| Formula | System | Functional | Remark | Result |
|---|---|---|---|---|
| the reaction SiH(CH3)3* → SiH(CH3)2* + CH3* on Ir(111) precovered with 2.5 Me-amd per nm² | 1.61 nm² cell, Me-amd: N,N'-dimethylacetamidinate | RPBE//rev-vdW-DF2 | the reactant is unbound in this method, so this means little | activation energy (E_a) relative to the adsorbed reactant state 2.88 eV |
| hydrogen-terminated silicon (111) with one Si-H bond per top-layer atom | etch step (*Si)SiI3 + HI(g) → *SiH + SiI4(g) (HI breaking the last Si-Si back bond), 1.15 nm² slab model | r²SCAN+rVV10 | not checked against measurements | initial-state adsorption energy E_ad (negative for binding) -0.23 eV; reaction energy ΔE_r (free reactants → free products) -0.35 eV |